DFT results

At the r2SCAN with HSE06 band edges level, S on Zn's site in Mg3ZnS4 (P-43m) shows a transition level above valence band (+2/+1) of 0.36 eV, a transition level below conduction band (+2/+1) of 3.74 eV, a transition level above valence band (+1/0) of 1.01 eV, a transition level below conduction band (+1/0) of 3.09 eV, a transition level above valence band (0/-1) of 2.34 eV and a transition level below conduction band (0/-1) of 1.76 eV.

According to HSE06, a random alloy of MgTe0.889Se0.111 (F-43m) has a gaps to the conduction edge at other points (X) of 3.52 eV.

According to HSE06, a C dopant on an O site paired with a Ta dopant on a Zr site in m-ZrO2 (remark: at or just beyond a band edge in HSE06) has a transition level above valence band (-1/-2) of 5.26 eV and a transition level below conduction band (-1/-2) of -0.05 eV.

At the r2SCAN level, a substitutionally disordered alloy of Hf2Si0.25Ni0.75 (I4/mcm) shows a mixing energy of 34.2 meV/atom, an interaction parameter of 0.547 eV per shared site, a density of 12.55 g/cm³ and a volume above Vegard's law of 0.4 %.

According to r2SCAN+rVV10 with HSE06 band edges, a N dopant on a Se site in InSbSe (Pm) (site 1a: 0.6 0 0.86) has a transition level above valence band (0/-1) of 0.27 eV and a transition level below conduction band (0/-1) of 1.09 eV.

At the HSE06 level, a N dopant on an O site in ScVO2(SeO3)2 (P21/c) (on the 4e position, fractional coordinates 0.5, 0.57, 0.97) shows a transition level above valence band (+2/+1) of 0.47 eV, a transition level below conduction band (+2/+1) of 3.49 eV, a transition level above valence band (+1/0) of 0.87 eV, a transition level below conduction band (+1/0) of 3.08 eV, a transition level above valence band (0/-1) of 1.58 eV and a transition level below conduction band (0/-1) of 2.37 eV.

According to r2SCAN with HSE06 band edges, Ga vacancy in ZnGaON (Pca21) (remark: further charges may be stable) has a zero phonon line (electron capture at charge +3) of 1.41 eV, a relaxation energy (electron capture at charge +3) of 0.85 eV, a mean phonon energy (electron capture at charge +3) of 46 meV, a lower bound on the Huang Rhys factor (electron capture at charge +3) of 18.3, a classical barrier to nonradiative capture (electron capture at charge +3) of 0.09 eV and an emission peak if radiative (electron capture at charge +3) of 0.56 eV.

According to DD-RSH-CAM, a vacant O site in strontium gallium tantalum oxide (SrGaTaO5) (C2/c) (Wyckoff position 8f (0.2, 0.44, 0.91)) (remark: further charges may be stable) has a transition level above valence band (+2/0) of 4.55 eV and a transition level below conduction band (+2/0) of 2.26 eV.

At the r2SCAN+rVV10 with HSE06 band edges level, a Mg dopant on a Ho site in cesium holmium zinc telluride (CsHoZnTe3) (Cmcm) (remark: further charges may be stable) shows a zero phonon line (electron capture at charge 0) of 1.79 eV, a relaxation energy (electron capture at charge 0) of 0.78 eV, a mean phonon energy (electron capture at charge 0) of 14 meV, a lower bound on the Huang Rhys factor (electron capture at charge 0) of 57.0, a classical barrier to nonradiative capture (electron capture at charge 0) of 0.32 eV and an emission peak if radiative (electron capture at charge 0) of 1.01 eV.

At the r2SCAN level, a (210) slab of Li3PO4 (Pnma) (terminated by Li over O and Li) shows a surface energy of 0.6 J/m2.

According to HSE06, a (010) slab of GeO (Pca21) (terminated by Ge over O, from the bulk band edges) has an ionization energy of 5.4 eV.

At the r2SCAN level, a (11-2) slab of BaSi(PO4)2 (C2/m) (terminated by O over O and 2 O, from the bulk band edges) shows an electron affinity of 1.8 eV.

According to r2SCAN with HSE06 band edges, a vacant O site in Ba2(BO3)Br (P-3m1) (remark: further charges may be stable) has a transition level above valence band (+2/+1) of 2.62 eV, a transition level below conduction band (+2/+1) of 2.26 eV, a transition level above valence band (+1/0) of 3.27 eV and a transition level below conduction band (+1/0) of 1.61 eV.

According to r2SCAN, a neutral vacant Ca site in CaSn(BO3)2 (R-3) (Ca-rich limit) has a unrelaxed formation energy of 12.24 eV and a change of net moment of 2 μB.

At the r2SCAN with HSE06 band edges level, a F dopant on a Se site in Cu2CdSiTeSe3 (Cm) (on the 4b lattice site at 0.36, 0.28, 0.22) shows a transition level above valence band (+1/0) of 1.36 eV and a transition level below conduction band (+1/0) of 0.01 eV.

At the r2SCAN level, a neutral vacant Sr site in strontium copper oxide (SrCu2O4) (I41/a) (Sr-rich limit) shows a defect formation energy of 10.3 eV.

At the r2SCAN+rVV10 with HSE06 band edges level, a vacant Sn site in Cd2Sn2AsP3 (C2) (under the most favorable growth conditions for the defect) shows a formation energy with Fermi level at valence band top (charge +2) of 1.53 eV, a formation energy with Fermi level at valence band top (charge +1) of 1.80 eV, a formation energy with Fermi level at valence band top (charge 0) of 1.63 eV, a formation energy with Fermi level at valence band top (charge -1) of 3.15 eV and a formation energy with Fermi level at valence band top (charge -2) of 4.32 eV.

According to HSE06, an O dopant on a Sb site in wurtzite AlSb (remark: further charges may be stable) has a transition level above valence band (+1/-1) of 0.71 eV and a transition level below conduction band (+1/-1) of 0.93 eV.

According to r2SCAN with HSE06 band edges, a C dopant on an O site in Sr3P6O6N8 (P-3) (Δμ from equilibrium with the host's decomposition products) has a formation energy with Fermi level in mid gap of 4.41 eV.

At the r2SCAN level, In on Cd's site next to a vacancy of Te in zinc-blende CdTe (F-43m) shows a metastable transition level above valence band (+3/+2) of 0.14 eV, a metastable transition level above valence band (+2/+1) of 0.00 eV and a metastable transition level above valence band (0/-1) of 0.90 eV.

According to HSE06, a Si dopant on an Al site paired with an O interstitial in alpha-Al2O3 (R-3c) has a binding energy (positive if they attract) (Fermi level at mid-gap) of 0.56 eV and a binding energy (positive if they attract) (between neutral defects) of 3.59 eV.

According to r2SCAN with HSE06 band edges, a Cu dopant on a Be site in B3 BeS (under the most favorable growth conditions for the defect) (remark: further charges may be stable) has a formation energy with Fermi level at valence band top (charge 0) of 0.35 eV and a formation energy with Fermi level at valence band top (charge -1) of 2.42 eV.

According to r2SCAN+rVV10 with HSE06 band edges, Bi on the In site in barium bismuth indium sulfide (Ba2BiInS5) (Cmc21) (remark: further charges may be stable) has a unpaired electrons (charge +1) of 1 and a unpaired electrons (charge 0) of 0.00.

At the r2SCAN+U level, a (120) slab of copper nickel oxide (CuNi9O10) (P-1) (terminated by O over CuNi9O8, from the bulk band edges) shows an ionization energy of 4.4 eV.